r2SCAN on r2SCAN+rVV10 geometries gives the reaction Si-CH3 + CH3OH → Si-OCH3 + CH4 of one molecule with one Si-CH3 bond in hydrogenated amorphous silicon carbide (SiC:H) with 42% H (modelled as Si40C44H60) (at one 1.86 Å bond picked as typical, with the attacked Si bonded to 4 C, and the leaving C to 3 H and 1 Si at angles of 107°, 113° and 114° to the bond) (remark: barely checked against measurements; the glass is a bond-switching model; probably about 0.2 eV too low, to judge by coupled cluster on molecules) an E(TS) − E(free molecule) − E(empty glass) of 3.23 eV and a reaction barrier measured from the molecule's most stable state beside the bond of 2.60 eV. r2SCAN+rVV10 predicts that the band of the C-C stretch of CH3 bonded to C (mixed with the symmetric N-C stretch of CH bonded to two C and N; the 3rd highest in wavenumber of 3 such; one mode per cell) at the reacting site after the step SiH3(NiPr2) → SiH3* + NiPr2* on bare Mo(110) surface (lateral cell size 1.1 nm²) (remark: the product may have lower forms) has a ⟨d⟩ of the stretching bonds of 1.526 angstrom, a k∥ (Cartesian, interatomic, along the bond) of 16.8 eV/Å² and a participation of the named motion in the band of 39 %. PBE0-D3(BJ)/SMD//B3LYP-D4 predicts that the aqueous cleavage of the Si-P bond of SiF3-PH2 (a cluster model of phosphorus-doped silicon) by HF (with 3 extra explicit water molecules and 1 M etchant, via an associative route) (remark: this method missed its lab check; the change with temperature is unreliable) has a log10 of the Eyring rate constant per bond (s⁻¹) at 80 °C and 1 M etchant of 5.8. harmonic transition-state theory on optB88-vdW//rev-vdW-DF2 gives the elementary step SiH₃N(CH₃)₂* → N(CH₃)₂* + SiH₃* on NiSi(111) (Ni/Si termination) precovered with 1.9 Cp per nm² (simulation cell of 1.54 nm² in the surface plane) (remark: the same calculation in rev-vdW-DF2 missed its lab check on clean surfaces' barriers; a lower path, on which other bonds change too, may exist; any barrier to entering the layer is left out; may be too fast, as any rise to the separated fragments isn't counted) a log10(reaction probability per collision from the gas) at 300 °C, site blocking by the layer ignored of -2.9. optB88-vdW//rev-vdW-DF2 predicts that the reaction SiH2Cl2* → SiH2Cl* + Cl* on Ru/Si-terminated CsCl-type RuSi(110) precovered with 12.3 O per nm² (0.97 nm² cell) (remark: the same calculation in rev-vdW-DF2 missed its lab check on clean surfaces' barriers; the layer has a lower arrangement that the search missed; the surface itself rearranges; the layer rearranges into a higher form than its reference, and a lower one may exist; the search may have missed a lower arrangement of the layer; may include a further rebuilding of the surface; only an estimate, as no saddle converged) has an ETS − E(gas-phase reactant) of 1.68 eV. PBEsol on HSE06 geometries gives the Mo_Al defect in wurtzite AlN [P6₃mc, no. 186] (charge -1, spin 2, about C1 symmetry, nucleus: Al with 4 N at 1.82 to 1.90 Å, 3.19 Å from the atom with the most spin) (remark: the isotropic part lacks core polarization) an isotropic component of the aluminum-27 hyperfine interaction of 9.18 MHz and an axial part b of the aluminum-27 hyperfine interaction (A∥ = A_iso + 2b) of -0.52 MHz. r2SCAN+rVV10 predicts that the band of the antisymmetric deformation of CH3 bonded to N (mixed with the umbrella of CH3 bonded to N; the highest in wavenumber of 3 such; one mode per cell) at the reacting site after the step SiMe3(NMe2) → SiMe3* + NMe2* on Ru(0001), with a quarter layer of O in hcp hollows (2×2) (lateral cell size 1.0 nm²) (remark: not checked against measurements; the product may have lower forms) has an infrared intensity I⊥ (per cell, field perpendicular to the surface plane) of 0.1 km/mol. optB86b-vdW on r2SCAN geometries predicts that dissolved Ir in RhAl [Pm-3m] (rich limits set by the pure elements or spontaneous vacancies, ignoring other compounds) (remark: the same calculation in r2SCAN missed its lab check) has an equilibrium activation energy Q for diffusion via Rh vacancies in the Rh-rich limit, measured from its lowest-energy site of 5.68 eV and an equilibrium activation energy Q for diffusion via Rh vacancies in the Al-rich limit, measured from its lowest-energy site of 3.95 eV. optB88-vdW on rev-vdW-DF2 geometries gives an ordered monolayer of the phosphonic acid C10H6F17O3P (R-PO(OH)2 → RPO3* + H2, R = 1H,1H,2H,2H-perfluorodecyl) on pristine Rh(111) (grafting density 3.22 molecules/nm², 2 per simulation cell) (remark: not checked against measurements; noisy by about 0.05 eV) a surface work function prior to functionalisation of 5.46 eV. HSE06 ΔSCF on r2SCAN+rVV10 geometries gives a C atom (in a molecule with no bond to the surface; bonded to O and Mo; one of 6 alike) of intact adsorbed Mo(CO)6 on InGaZnO₄ (amorphous, 6.9 surface OH per nm²) (coverage = 0.86/nm2) (remark: its lab check passed, but had no case like this; one small patch, and a learned potential made the glass; the surface is metastable, as it has a lower form) a C 1s binding energy (referenced to the vacuum level of the adsorbate-free surface, calibrated to one measured line) of 292.62 eV. RPBE gives substitutional O (O_Pt) in the off-centre configuration in Pt₂Si [I4/mmm, no. 139] (remark: not checked against measurements) an E_f − E_f,min for O sites, Pt-rich limit bounded by zero native defect formation energy of 0.06 eV. LDA on r2SCAN+rVV10 geometries predicts that a shorted capacitor of polar (Pca21) ZrO2 (111) between Ru(0001) electrodes (6 cation planes thick, hcp Ru strained to fit the film, abrupt single-domain model, polarization counted from cubic fluorite, with 1/2 F added for each outermost cation at its top interface, polarized toward the top interface) (remark: not checked against measurements; the film became distorted at an interface; includes any change in the interface's reconstruction) has an energy change from the stoichiometric interface (relative to F2 at 0 K, uncorrected) of -3.76 eV per F added. r2SCAN on HSE06 geometries predicts that the Sn_La defect in hexagonal La₂O₃ (charge -2, spin 1/2, about C1 symmetry, nucleus: O with 5 La at 2.39 to 2.88 Å, 3.38 Å from the atom with the most spin) (remark: this charge is never the stable one; in a test radical the isotropic part was over 25% off the all-electron value) has an isotropic hyperfine parameter a for ¹⁷O of -9.40 MHz and a uniaxial hyperfine constant b of the oxygen-17 nucleus (A∥ = a + 2b) of -2.53 MHz. PBEsol on HSE06 geometries predicts that the Ga_Zr defect in monoclinic ZrO₂ (charge +1, spin 1, about C1 symmetry, nucleus: Ga with 5 O at 1.89 to 2.13 Å, part of the defect, 2.13 Å from the atom with the most spin) (remark: a lower, rearranged state exists) has an e²qQ/h for ⁶⁹Ga of 22.4 MHz and a spin-up minus spin-down electron count in the atom's Voronoi cell of -0.008 electrons. HSE06 on r2SCAN geometries predicts that an O atom (bonded to 1 Ga and 3 Zn at 1.88 to 2.04 Å) in amorphous gallium zinc oxide with an atomic Ga:Zn ratio of 1:2 (pristine structure from quench run 6) (remark: such values missed their lab check; a learned potential made the glass) has a ¹⁷O NMR quadrupolar coupling parameter C_Q of -2.99 MHz. rev-vdW-DF2 predicts that SiBr(CH₃)₃* → SiBr(CH₃)₂* + CH₃* on W(110) (remark: this method missed its lab check; only an estimate, as no saddle converged; further bonds break past the saddle; the top lies below the separated reactants or products) has an activation barrier relative to the adsorbed reactant of 0.52 eV and an ETS − E(gas-phase reactant) of -0.25 eV. PBEsol at r2SCAN's lattice predicts that the S_O defect in beta-Ga₂O₃ (charge state +2, 3-fold coordinated O site, C1 symmetry) has a sulfur–oxygen bond distance in the defect center of 1.695 angstrom. LAK ΔSCF on r2SCAN geometries gives an In atom (neighbours O at 2.15, 2.16, 2.26, 2.26, 2.29 and 2.35 Å; nearest metal In at 3.12 Å) in amorphous In-Zn oxide (In:Zn = 2:1) (defect-free, quenched sample 5) (remark: not checked against measurements; a learned potential made the glass) an In 3d core-level binding energy shift relative to the In average in the defect-free film of 0.19 eV. DFT-HSE06 predicts that a single O vacancy in the near-interface region of an amorphous SiO₂/(2̄01)-oriented β-Ga₂O₃ structure (2-coordinated site (all Si) in amorphous SiO₂, 5.8 Å away from interface 2) (remark: one site in one model; shallow levels aren't counted) has an equilibrium charge state for EF at EV of β-Ga₂O₃ of 2 e and a favored defect charge state with the Fermi level at EC of β-Ga₂O₃ of 0.00 e. harmonic transition-state theory on RPBE//rev-vdW-DF2 gives the reaction Ni(CH2CHCH2)2* → Ni(CH2CHCH2)* + CH2CHCH2* on Ni-terminated δ-Ni2Si(100) (axes b < a < c) precovered with 22.9 Ni per nm² (simulation cell of 1.05 nm² in the surface plane) (remark: no saddle, as the path falls straight to the products; may be too fast, as any rise to the separated fragments isn't counted) a log10 of the reaction probability per gas-surface collision at 300 °C of 0.0. DFT-HSE06 predicts that the K_Ga defect in ordered Ga₀.₇₅Al₀.₂₅P [P4̄3m, no. 215] (alloy with an ordered atomic arrangement) has a nearest-neighbour K–P distance, charge state +1 of 2.83 angstrom, a Δr(K) from the lattice site, q = +1 of 0.65 angstrom, a nearest-neighbour K–P distance, charge state 0 of 2.78 angstrom, a Δr(K) from the lattice site, q = 0 of 0.69 angstrom, a nearest-neighbour K–P distance, charge state -1 of 2.72 angstrom and a Δr(K) from the lattice site, q = -1 of 0.58 angstrom. r2SCAN+rVV10 predicts that rutile TiO₂ with 1 Ti replaced by In and 1 by P in a supercell of 16 formula units (minimum-energy configuration among those examined, no residual stress, sp. gr. Cm, rutile parent-cell axes (a ≤ b)) (remark: not checked against measurements; undoped rutile TiO2 comes out much too soft; includes local shifts around the defects) has a mean Ti polar displacement ⟨ua⟩ of 0.025 angstrom, a site-averaged Ti polar displacement δb of 0.025 angstrom and an average Ti polar off-centering along c of 0.012 angstrom. optB88-vdW on rev-vdW-DF2 geometries predicts that an ordered monolayer of the carboxylic acid C7H6O2 (R-COOH → RCOO* + ½ H2, R = phenyl) on pristine Cu(110) (grafting density 3.19 molecules/nm², 2 per simulation cell) (remark: not checked against measurements; a thicker slab binds a little more weakly) has a grafting energy per molecule from the vapour onto the ungrafted surface (favourable when negative) of -1.54 eV. HSE06 (partly with r2SCAN force constants) + T-matrix gives the Cuᵢ defect in α-Al₂O₃ (q = +1) (remark: not checked against measurements; the defect's scattering is probably a little low; a charged defect's resonance can depend on the cell's size) a lowest resonance frequency of phonon scattering from scattering phase shifts, sharp and broad resonances alike of 2.3 THz.